Simulation summary

r2SCAN on HSE06 geometries run on zircon-type HfSiO4, Ti at the Hf position neighboring a Si-site vacancy, charge -1, spin 1/2, about C2v symmetry, nucleus: Hf with 8 O at 2.12 to 2.18 Å, 2.14 Å from the atom with the most spin finished: spin-up minus spin-down electron count in the atom's Voronoi cell = -0.016 electrons
HSE06-D3(BJ)//r2SCAN+rVV10 run on SnF4(001), reaction Sn* + F* + Hacnac(g) → Sn(acnac)* + HF(g) (acnac = 4-iminopent-2-en-2-olate) at a top Sn atom (originally bonded to 6 F), 1.65 nm² cell (remark: not checked against measurements) finished: reaction energy of ligand uptake = -0.76 eV
binary-encounter-Bethe (BEB) theory on G0W0 levels//ωB97X-D3(BJ) run on gaseous AlCl2(NHtBu), name: (tert-butylamido)dichloroaluminium (remark: this method missed its lab check) finished: σ_max (total electron-impact ionization) = 23.2 Å²
PBEsol on r2SCAN+rVV10 geometries run on vacuum-separated Hf0.5Zr0.5O2 (011) slab containing 8 cation planes and constructed from the non-centrosymmetric orthorhombic structure (space group Pca2_1), polar axis c, Hf and Zr in alternate planes, with 1 × (O added as a peroxide) on each face per 37 Å² cell, faces named by its polarization as cut (remark: not checked against measurements) finished: E(parent bulk) − E(monoclinic P21/c bulk) = 55.2 meV per cation
optB86b-vdW on r2SCAN geometries run on Ni2Si (nickel silicide) (space group Pnma, #62), vacancy-mediated Ca diffusion, Ni-substitutional, in a pair with V_Ni, axes chosen so that c > a > b (remark: the same calculation in r2SCAN missed its lab check; an upper bound) finished: activation energy of diffusion at a fixed vacancy concentration = 1.18 eV
HISS run on alpha-Al2O3 (space group R-3c, #167), Co at the Al position, total magnetic moment 3 μB for q = -1 and 2 μB for q = -2 (remark: such values missed their lab check) finished: energy released on relaxing charge state -1 from the equilibrium geometry of charge state -2 to its own = 1.18 eV, Huang–Rhys factor S for relaxation in charge state -1 from the geometry of charge state -2 = 14, ħω_eff, charge state q = -1, along the -1/-2 configuration coordinate = 76 meV, energy released on relaxing charge state -2 from the equilibrium geometry of charge state -1 to its own = 1.14 eV, Huang–Rhys factor S for relaxation in charge state -2 from the geometry of charge state -1 = 14, ħω_eff, charge state q = -2, along the -1/-2 configuration coordinate = 72 meV
r2SCAN run on amorphous mixed oxide of indium, gallium and zinc in the atomic proportions 1:2:1, In atom (with a share of the trapped electrons; neighbours O at 2.16, 2.28 and 2.52 Å; nearest metal Ga at 3.02 Å; 2.48 Å from the defect) at interstitial H (charge -1; as a hydroxyl; nearest metals In at 2.5 Å, Zn at 2.6 Å, In at 2.7 Å, In at 2.7 Å and Zn at 2.8 Å) (remark: such values missed their lab check, which had only other elements; a learned potential made the glass; it may ionize in a larger cell; metals trap two of the electrons, and in HSE06 such forms are almost never as stable as charge +1; includes a lasting rearrangement of the glass; the sign means little, as η is near 1) finished: ¹¹⁵In nuclear quadrupole coupling constant (C_Q) = -271 MHz, asymmetry ηQ of the quadrupole coupling tensor = 0.96
r2SCAN+rVV10 run on vitreous La2Si2O7, reaction Si-O + HF → Si-F + H-O of one molecule with one Si-O bond, at one 1.61 Å bond picked for a low transition state, with the attacked Si bonded to 4 O, and the leaving O to 1 Si and 2 La at angles of 121° and 125° to the bond, at the transition state (remark: a learned potential made the glass; other bonds change too; the attacked bond doesn't fully break) finished: separation between the Si under attack and the departing O = 1.64 angstrom, internuclear distance r between the attacked silicon and the fluorine of the attacking molecule = 2.74 angstrom, distance between the F of the molecule and the transferred H = 1.07 angstrom, distance d(O–H) between the leaving and transferred atoms = 1.32 angstrom
ωB97M-V/C-PCM//B3LYP-D4 run on cleavage of the Si-N bond in Si(NH2)2(OH)-NHSiH3, a cluster model of silicon nitride, by NH2OH via its O atom, in water, 3 additional explicit water molecules, 1 M etchant, associative mechanism (remark: this method missed its lab check) finished: G(INT3, adduct) − G(separated reactants) at 25 °C = 60.2 kJ mol⁻¹
HSE06-D3(BJ)//r2SCAN+rVV10 run on SnO2(110) (rutile, fluorinated, F coverage 9.3 nm⁻²), reaction Sn(NH2)4* → Sn vacancy + Sn(NH2)4(g) at a top Sn atom (originally bonded to 5 O and 1 F), 1.29 nm² surface cell (remark: not checked against measurements; a state is an ion pair, not a neutral adsorbed molecule; a state may be metastable; sensitive to the slab's thickness) finished: desorption energy of the etching product = 4.12 eV
r2SCAN run on a-InZnO (In:Zn = 5:1), In atom (bonded to 5 O at 2.10 to 2.14 Å), quenched structure 7, no defects (remark: such values missed their lab check, which had only other elements; a learned potential made the glass) finished: ¹¹⁵In nuclear quadrupole coupling constant (C_Q) = 280 MHz, asymmetry ηQ of the quadrupole coupling tensor = 0.16
r2SCAN+rVV10 run on otherwise H-covered Si(001)-2×1, reaction GeH3SiH3(g) → GeH2SiH3* + H* (dissociative adsorption) at the two atoms of one dimer (bare Si and bare Si), 2.36 nm² cell finished: post-reaction bond distance R(Ge-Si) of the newly formed bond = 2.39 angstrom, post-reaction bond distance R(H-Si) of the newly formed bond = 1.49 angstrom
RPBE//r2SCAN+rVV10 run on bare TiO2-terminated tetragonal SrTiO3(001), etch step Br2(g) → Br (on 1 O) + Br (on 1 Ti) (Br2 breaking its Br-Br bond), 1.21 nm² surface cell (remark: not checked against measurements; a lower path may exist) finished: intrinsic barrier from the adsorbed state = 0.53 eV, ETS relative to the separated reactants = 0.34 eV, reverse barrier = 0.23 eV
rev-vdW-DF2 run on cyclo[CH(SiH)CHCHCHCH] adsorbed on Mo/Si-terminated tetragonal MoSi2(110) finished: longest intra-adsorbate C-C bond length = 1.54 angstrom
HSE06 run on hexagonal La2O3 (space group P-3m1, #164), N at the O position neighboring an O-site vacancy, charge 0, spin 1/2, on the O site with 6 La at a mean 2.73 Å and the O site with 4 La at a mean 2.39 Å, about Cs symmetry, nucleus: La with 1 N at 2.33 Å and 5 O at 2.33 to 2.84 Å, 4.09 Å from the atom with the most spin, mean of 2 alike (remark: the isotropic part lacks core polarization) finished: ¹³⁹La A-tensor principal component (smallest in magnitude) = 89.3 MHz, middle eigenvalue of the ¹³⁹La hyperfine interaction tensor (ordered by absolute value) = 90.6 MHz, lanthanum-139 principal hyperfine constant Azz (largest in magnitude) = 145 MHz
optB88-vdW//rev-vdW-DF2 run on adsorbed CCHCHCHCHC on Si–Ti-terminated C54-TiSi2(131) (lattice constants ordered a < b < c) (remark: the same calculation in rev-vdW-DF2 missed its lab check) finished: formation energy w.r.t. CH4(g) + H2(g) = 6.23 eV
PBEsol run on single W adatom on Cu(100) with Cr in a quarter of its top layer (remark: the adatom is metastable, as it's lower once it enters or rearranges the surface; functionals disagree on its spin; the added element's arrangement is assumed) finished: energy change for site exchange with a surface atom = -0.429 eV
r2SCAN run on O_i near the SiO2/Al0.25Ga0.75N interface, both polar faces of Al0.25Ga0.75N, 2.4 Å into the Al0.25Ga0.75N from interface 2, the N face, (000-1), of Al0.25Ga0.75N against SiO2, bonded to 2 Al + 2 Ga at charge +2, bonded to 2 Al + 1 Ga at charge -2 (remark: one site in one model; includes a wider rearrangement of the stack; not converged with the cell's size; an unsure charge correction; the same calculation in HSE06 missed its lab check) finished: thermodynamic charge transition level ε(0/-2) referenced to the Al0.25Ga0.75N valence band maximum = 1.83 eV
rev-vdW-DF2 run on clean Ir(111) surface, band of the skeletal bend at C bonded to Co, Ir and O (mixed with the skeletal bend at Co bonded to six C and three Ir; skeletal bend at Ir bonded to C, Co and 9 Ir; the 2nd highest in wavenumber of 3 such; one mode per cell) at the reacting site after the step CoCp(CO)2 → Co(C5H5)(CO)* + CO*, cell area 1.0 nm² (remark: not checked against measurements; the product may have lower forms) finished: IIR per cell (E ⊥ surface) = 0.0 km/mol
PBEsol on r2SCAN geometries run on (100) face of Si0.5Ge0.5 with a dimer reconstruction of 2×1 periodicity and one chemisorbed chlorine per dimer atom, one impact of a neutral 25 eV Kr atom, incident at 0° to the surface normal, trajectory 0.53 Å from Cl (height 2.0 Å above the top) and 1.22 Å from a top-level Ge, 0 K slab (remark: not checked against measurements; one trajectory, not a mean) finished: E_final − E_initial (relaxed slab + outgoing species at rest vs. untouched slab + free projectile) = 4.56 eV
r2SCAN run on quartz-type GeO2, S at the O position, total magnetic moment 1 μB for q = +1 and 0 μB for q = 0 (remark: the same atoms are lower as another defect; this method missed its lab check) finished: (+/0) donor level above the valence band = 0.80 eV, (+/0) donor level below the conduction band = 3.41 eV
r2SCAN run on TiSi (titanium silicide) (space group Pnma, #62), vacancy-mediated Zn diffusion, on the Si site, paired with a V_Si, axes b < c < a (remark: this method missed its lab check) finished: activation energy of diffusion at a fixed vacancy concentration = 3.05 eV
r2SCAN ΔSCF run on zinc-blende GaP (space group F-43m), Cd on Ga's site next to S on P's site, charge 0, atom: P with 3 Ga at 2.32 to 2.33 Å and 1 Cd at 2.48 Å, 2.5 Å from the defect (remark: such values missed their lab check, which had only other elements; one k-point can split like atoms by about 0.3 eV) finished: P 2p XPS chemical shift relative to the defect-free host = -0.40 eV, initial-state term of ΔEB(P 2p) (defective minus perfect crystal) = -0.42 eV, final-state term of the P 2p CLS (referenced to the defect-free bulk) = 0.02 eV
r2SCAN+rVV10 run on vitreous LaAlO3, one Ne atom, at one cell's bottleneck, in a ring of 1 Al, 3 La and 4 O atoms, centred 1.68 Å from the nearest atom of the undisturbed glass, closest contact Ne to O 2.40 Å, at the transition state (remark: a learned potential made the glass; bonds of the glass change) finished: rigid-host harmonic ω_max of the guest = 350 cm^-1, 2nd highest guest harmonic frequency in the frozen-host approximation = 190 cm^-1